Computed values

Task: estimate the r²SCAN result for a Bi2MnScO6(110) slab in P-1.
Answer: valence band maximum below the vacuum level 3.69 eV

Task: estimate the full matrix elements in PBEsol, on HSE06's bands result for defect chalcopyrite CdGa2S4 in I-4.
Answer: μ_e from full e–ph matrix elements 270 cm²/(V s)

Task: estimate the HSE06 result for MgHg2S3 in Imm2.
Answer: theoretical direct band gap 1.54 eV

Task: estimate the HSE06 result for Dy2TeS2 in Pnma.
Answer: atomic volume 24.5 A^3/atom

Task: estimate the r²SCAN result for a Cu3In(21-30) slab in P63/mmc.
Answer: surface energy 1.15 J m⁻²

Q: What does r²SCAN give for Hf2CS MAX phase in P63/mmc?
A: The resistivity ρ at 300 K is 14.2 μΩ·cm.

Q: What does Meep, on r2SCAN give for YRh3B2 in P6/mmm?
A: The wire-grid polarizer extinction ratio at 248 nm is 28.9 dB and the 248 nm transmittance as a wire-grid polarizer is 44 %.

Q: What does r2SCAN+U give for PbCr2TeO8 in Cmmm?
A: The G is 100 GPa and the modulus of elasticity is 257 GPa.

Task: estimate the r²SCAN result for Sc5SbS4 in Immm.
Answer: rms Fermi velocity 5.65 10⁵ m/s, plasma frequency for light polarized along a 4.88 eV, plasma frequency for light polarized along b 5.34 eV and c-axis plasma frequency 3.52 eV

Q: What does r²SCAN give for Sc2OsIr in Fm-3m?
A: The E_f is -0.77 eV per atom.

Q: What does Meep, on r2SCAN with the gap of HSE06 give for Li3AlMo2O6(AsO4)2 in P-1?
A: The efficiency of one zone of a flat lens at a wavelength of 532 nm is 27 %.

Task: estimate the r²SCAN result for B1 LaBi (spin polarisation off).
Answer: E_f -1.31 eV per atom
In the lab, LaBi (NaCl type, Fm-3m) shows a formation enthalpy of -53 kcal/mol.

Q: What does Boltzmann equation in the hybrid HSE06 give for orthorhombic perovskite ScVO3 (temperature: 300) (remark: without scattering by spins)?
A: The average lattice thermal conductivity at 300 K from the Boltzmann transport equation (HSE06) is 4.50 W/(m K), the lattice thermal conductivity along the least conductive direction at 300 K (BTE, HSE06) is 4.12 W/(m K) and the highest-to-lowest directional ratio of lattice thermal conductivity κ_l at 300 K obtained by solving the BTE with HSE06 is 1.24.

Task: estimate the r2SCAN with the coupling to phonons result for Er3AlC3 in Pmma.
Answer: Sommerfeld constant γ from r2SCAN 5.93 mJ/(mol K²)

Q: What does r²SCAN give for a tetragonal Cr2B(332) slab (spin polarisation off)?
A: The workfunction is 4.70 eV.
Experiment gives Cr2B (Fddd) a work function of 2.46 eV (extrapolated to 0 K from linear high-temperature dependence).

Q: What does r²SCAN give for a Th2Pd(312) slab in I4/mcm?
A: The surface energy is 1.28 J m⁻².